Computed values

r2SCAN run on Rh4Pt2In2B (space group I4/mmm) finished: Fermi-level density of states = 0.81 per eV per atom
r2SCAN run on V2PtN (space group P63/mmc) finished: Fermi-level density of states = 0.64 per eV per atom
r2SCAN run on AlCu₂Ca₂ (space group Immm) finished: Fermi-level density of states = 0.41 per eV per atom
r²SCAN+rVV10 run on Bi₃La₆SbTe₂ (space group C2/m) finished: Fermi-level density of states = 0.38 per eV per atom
r2SCAN run on CaCu4Zn4 (space group I4/m) finished: Fermi-level density of states = 0.37 per eV per atom
r2SCAN run on Mg3ZnIn2 (space group P4/mmm) finished: Fermi-level density of states = 0.36 per eV per atom
r2SCAN run on Y₆GeSe₃S₂ (space group C2/m) finished: Fermi-level density of states = 0.35 per eV per atom
r2SCAN run on InSc (space group Cmcm) finished: Fermi-level density of states = 0.67 per eV per atom
r²SCAN+rVV10 run on Bi₅Ca₈Te (space group I4̄) finished: Fermi-level density of states = 0.44 per eV per atom
r2SCAN run on Ca3Au2Si4 (space group C2/m) finished: Fermi-level density of states = 0.36 per eV per atom
r2SCAN run on Zn₂ZrHf (space group P4/mmm) finished: Fermi-level density of states = 0.20 per eV per atom
r2SCAN run on W₅V₅Si₆ (space group Amm2) finished: Fermi-level density of states = 0.66 per eV per atom
r2SCAN run on BiAg₅S₆ (space group C2/m) finished: Fermi-level density of states = 0.44 per eV per atom
r2SCAN run on Ni₄Mg₂C (space group I4₁/amd) finished: Fermi-level density of states = 0.53 per eV per atom
r2SCAN run on Ni₈Zr₃Sc (space group R3m) finished: Fermi-level density of states = 0.73 per eV per atom
r2SCAN run on Ta5Mn (space group Cmmm) finished: Fermi-level density of states = 0.96 per eV per atom